Simulation summary

DFT-r2SCAN predicts that BaHf4N6 (Cmmm) has a volume of 16.6 Å3/atom.
DFT-r2SCAN gives BiLaS(111) surface (P4/nmm) a ΔE_ads of undissociated CO2 at the r²SCAN level of -0.50 eV.
When SnZnP2 (I-42d) is measured, the formation enthalpy is -86.6 kJ/mol. DFT-r2SCAN predicts that SnZnP2 (Cm) has a formation energy per atom of -0.26 eV per atom.
DFT-r2SCAN gives CuBaSi(210) surface (P213) a surface energy γ of 0.74 J/m².
DFT-r2SCAN predicts that ZnTi4N2(130) surface (Cmcm) has a ΔE_ads of undissociated H2O at the r²SCAN level of -0.90 eV.
r2SCAN+rVV10 gives InCuSe2 (C2/m) a Wulff-shape surface energy Σγ_hkl A_hkl/ΣA_hkl of 0.37 J/m², a percentage of total facet area from the dominant form in the equilibrium morphology of 41 %, an ECS flatness of 1.59, an elongation ratio of the Wulff shape of 1.04, a sphericity Ψ of the equilibrium particle shape of 0.86 and a nanoparticle formation energy (size 5 nm) of -0.386 eV per atom.
DFT-r2SCAN gives Ta2Te2O11 (C2/c) a shear elastic modulus of 98 GPa and a Young's modulus of 232 GPa.
DFT-HSE06 gives AlSbO4 (Cmmm) a computed bandgap of 3.82 eV.